Computed values

Crystal & Space group & Theory & Bulk modulus B0 [GPa] \\
\hline
tetragonal MnCu₂GeTe₄ & #82 & r2SCAN meta-GGA & 51 \\